First-principles data

PBEsol predicts that Cu2VZrSi4 (space group P4mm) has a c33 of 230.8 GPa, a c44 of 124.2 GPa, a ν (Hill average) of 0.225, a longitudinal sound velocity v_l (polycrystalline) of 7.152 km s⁻¹, a S-wave velocity of the polycrystalline material of 4.263 km s⁻¹ and an elastic-constant Debye temperature T_D of 586.3 K.